Computed values

At the DFT-r2SCAN level, As_Se in triclinic K₂SnSeTe [P-1] (1 in 6) (remark: doubtful: the moment doesn't fit the electron count, so bands are partly filled on this k-mesh) shows a total spin magnetic moment of the cell of 0.833 μ_B and a maximum atom-resolved spin moment of 0.090 μ_B.
According to AM05, Mn_Rh in rhombohedral InRhF₆ [R-3] (1 in 4) (remark: doubtful) has a total spin magnetic moment of the cell of 4 μ_B.
According to EV93, Cr_Ni in inverse spinel NFO [Imma] (1 in 4) (remark: doubtful: the moment doesn't fit the electron count, so bands are partly filled on this k-mesh) has a total spin magnetic moment of the cell of 40.31 μ_B and a maximum atom-resolved spin moment of 3.953 μ_B.
At the r2SCAN+rVV10 level, Te_In (site 1 of 2) in indium vanadate-I (25% Te) shows a total spin magnetic moment of the cell of 1 μ_B and a maximum atom-resolved spin moment of 0.178 μ_B.
At the GAM level, Ti_Bi× in hexagonal TiBiSe₂ [P-6m2] (36-atom cell) (remark: doubtful) shows a total spin magnetic moment of the cell of 9.037 μ_B.
At the vdW-DF level, Y_Ca in rutile-type calcium chloride (1 in 8) shows a total spin magnetic moment of the cell of 1 μ_B and a maximum atom-resolved spin moment of 0.690 μ_B.
At the DFT-r2SCAN level, V_O× (site 3 of 4) in monoclinic LiFeW₂O₈ [C2/c] (48-atom cell) (remark: not the ground state) shows a total spin magnetic moment of the cell of 18 μ_B and a maximum atom-resolved spin moment of 3.865 μ_B.
At the r2SCAN+rVV10 level, Co_Li× in cubic LiZrCoGe [F-43m] (32-atom cell) shows a total spin magnetic moment of the cell of 2 μ_B and a maximum atom-resolved spin moment of 1.581 μ_B.